DFT results

Q: What does r²SCAN+rVV10 give for rhombohedral graphite (carbon)?
A: The net magnetic moment μ is 0.00 μ_B/atom.

Q: What does r²SCAN's bands fitted to HSE06's (with spin-orbit coupling) give for Cu2HgSiTe2S2 (C2)?
A: The input bandgap (HSE06+SOC) is 0.96 eV.